Simulation summary

Ge2WCrTe6 [R3], 2D sheet, 2-layer stack by PBE+D3(BJ) (remark: doubtful) → net magnetization 0.50 Bohr magnetons per atom
ε-Ag3Sn (001), 15.8 Å thick film by MACE-MPA-0 (machine-learned potential) → surface energy γ 0.55 J m⁻²
Ti2Sn2S7Se [P3m1], neutral Ti-on-Sn antisite (site 1 of 2), 36-atom cell by PBE+D3(BJ) → average displacement of first-nearest-neighbor atoms away from the defect site -0.102 Å, largest atomic shift in the host crystal 0.164 Å
GaAl2F9 [Cmmm], S substituting for F (site 4 of 4), 1 in 18 by DFT (PBEsol) → net spin magnetisation per cell 1 μB, maximum atom-resolved spin moment 0.493 μB
TaS2, sheet by DFT (PBE) → vacuum work function 5.08 eV
In2Al6As5N3 [Pm] by PET-MAD-S 1.6 (machine-learned potential) → isotropic aggregate V_S 3.272 km s⁻¹, Debye temperature (elastic) 411.6 K
ferroelectric LN (11-20) [R3c], 7.8 Å thick film by DFT (PBE) → conduction band minimum below the vacuum level 4.13 eV; vs expt.: LiNbO3 (R3c): electron affinity = 1.5 eV
ordered Ga1.5Al0.5O3 [Cm], Al_Ga^{×} (site 1 of 3), vs. pure elements, 30 atoms/cell by PBE+D3(BJ) (remark: doubtful: it includes the strain energy of another functional's geometry) → energy of formation -2.94 eV